Calculated properties

Crystal	Space group	Case	Method	Average volume per atom [Å^3/atom]
trigonal ordered Cd0.25Zn0.75S	P3m1, no. 156	(0001) plane strained biaxially by +3%	PET-OMat-S+D3(BJ) (machine-learned potential)	21.6